RuAsSe (P2₁/c) by HSE06 => computed energy band gap 1.23 eV
NiClF₃ (P1) by r2SCAN+U+rVV10 => computed energy band gap 0.43 eV
U₂PaK₃S₆ (C2/m) by HSE06 => computed energy band gap 0.00 eV
SnGaBa₂P (P2₁/m) by HSE06 => computed energy band gap 0.24 eV
C20H12FeN8Pt (P-1) by HSE06 => computed energy band gap 2.84 eV
AlMnBaF₇ (C2/c) by HSE06 => computed energy band gap 6.09 eV
NpKF₆ (P3̄1c) by HSE06 => computed energy band gap 3.57 eV
IrI₂Br (C2/m) by r2SCAN+rVV10 => computed energy band gap 1.36 eV